K2Pu(BO3)2 in R-3m by DFT-r2SCAN → basal-plane hole effective mass 1.5 m_e
CsGdCr2O8 in P-3m1 by DFT-r2SCAN → basal-plane hole effective mass 4.2 m_e, hole effective mass along [001] 20 m_e
CaMoO3 in P21/c by r2SCAN+U → hole effective mass along [001] 2.1 m_e, b-axis hole effective mass 4.0 m_e
ThHSI in R3m by r2SCAN+rVV10 → basal-plane hole effective mass 1.2 m_e, hole effective mass along [001] 0.99 m_e
AlPSe$_3$S in P1, no. 1 by r2SCAN+rVV10 → hole eff. mass (30° from c) 0.85 m_e, hole effective mass m$_h$* at 26° from the b* axis 0.97 m_e, effective hole mass along a direction 39 degrees from the crystallographic b axis 1.4 m_e
Sr$_3$CaTa$_2$O$_9$ in P2$_1$/c, no. 14 by DFT-r2SCAN → effective mass of holes at 7° to the ab-plane normal 8.4 m_e, b-axis hole effective mass 15 m_e, hole effective mass at 7° from the a axis 28 m_e
C$_{26}$H$_{36}$N$_4$O$_8$Zn in P-1, no. 2 by r2SCAN+rVV10 → hole eff. mass (5° from c) 1.7 m_e, effective hole mass along a direction 6 degrees from the crystallographic b axis 3.2 m_e
La$_5$Si$_3$N$_9$ in Cmce, no. 64 by DFT-r2SCAN → a-axis hole effective mass 1.2 m_e, b-axis hole effective mass 1.6 m_e, hole effective mass along [001] 2.0 m_e
Pb$_2$Ni(PO$_4$)$_2$ in P2$_1$/c, no. 14 by r2SCAN+U → effective mass of holes at 18° to the ab-plane normal 8.6 m_e, b-axis hole effective mass 13 m_e, hole effective mass at 18° from the a axis 16 m_e
MnH2CPO6 in C2/m by r2SCAN+U → a-axis hole effective mass 13 m_e
TaN in I4$_1$md, no. 109 by DFT-r2SCAN → basal-plane hole effective mass 0.18 m_e, hole effective mass along [001] 0.34 m_e
C19H24N4O2 in P1 by r2SCAN+rVV10 → hole eff. mass (2° from c) 2.5 m_e, hole effective mass at 5° from the a axis 11 m_e, hole effective mass m$_h$* at 3° from the b* axis 22 m_e
ordered AgInSe$_{0.5}$S$_{1.5}$ in C2, no. 5 by r2SCAN+rVV10 → hole effective mass at 22° from the a* axis 0.39 m_e, b-axis hole effective mass 1.0 m_e, hole eff. mass (22° from c) 1.1 m_e
Cs3LiCe2Se6 in C2/m, #12 by r2SCAN+rVV10 → hole effective mass at 11° from the a axis 2.1 m_e, b-axis hole effective mass 2.3 m_e, effective mass of holes at 11° to the ab-plane normal 4.4 m_e
LiRhSe$_2$ in P-3m1, no. 164 by DFT-r2SCAN → basal-plane hole effective mass 0.87 m_e, hole effective mass along [001] 2.0 m_e
Tl$_2$CeSb$_2$S$_6$ in C2/m, no. 12 by r2SCAN+rVV10 → hole effective mass along a direction 5° from [10−1] 0.57 m_e, b-axis hole effective mass 1.1 m_e, hole effective mass along a direction 12° from [101] 4.5 m_e
Li$_2$MnBr$_4$ in Cmmm, no. 65 by r2SCAN+U → hole effective mass along [001] 0.65 m_e, a-axis hole effective mass 4.6 m_e
BaZnTi2O6 in C2/c by DFT-r2SCAN → hole effective mass at 6° from the a* axis 1.6 m_e, b-axis hole effective mass 2.5 m_e, hole eff. mass (6° from c) 8.6 m_e
CsGaSn$_2$F$_8$ in P-1, no. 2 by DFT-r2SCAN → hole eff. mass (10° from c) 1.2 m_e, hole effective mass along a direction 21° from [1−10] 2.2 m_e, hole effective mass along a direction 20° from [110] 15 m_e
CuAuSe$_2$S$_2$ in P2$_1$/m, no. 11 by DFT-r2SCAN → b-axis hole effective mass 0.44 m_e, hole effective mass at 10° from the a axis 0.72 m_e, effective mass of holes at 10° to the ab-plane normal 1.5 m_e
LiAl(SeO$_4$)$_2$ in C2/m, no. 12 by DFT-r2SCAN → b-axis hole effective mass 1.2 m_e, effective mass of holes at 19° to the ab-plane normal 3.1 m_e, hole effective mass at 19° from the a axis 15 m_e
AgMnPdO$_4$ in Imma, no. 74 by r2SCAN+U → hole effective mass along [001] 1.6 m_e, a-axis hole effective mass 1.9 m_e, b-axis hole effective mass 2.3 m_e
ordered Rb$_{0.5}$K$_{0.5}$FeBr$_4$ in P-1, no. 2 by r2SCAN+U+rVV10 → hole effective mass along a direction 8° from [110] 3.2 m_e, hole effective mass along a direction 7° from [1−10] 4.7 m_e, hole eff. mass (10° from c) 7.9 m_e
RbClF4 in I4/mcm by DFT-r2SCAN → basal-plane hole effective mass 43 m_e, hole effective mass along [001] 15 m_e